crystal  case  theory  minimum Sn-Ru distance from the solute [Å]  Bader charge of solute Sn [e]  tin solute atomic volume from Voronoi analysis [Å^3]
Sn in hcp Ru at the symmetric tilt grain boundary with boundary plane (11-23) and rotation axis [1-100]  most stable site, one solute atom per 0.83 nm²  r²SCAN  2.71  0.60  16.4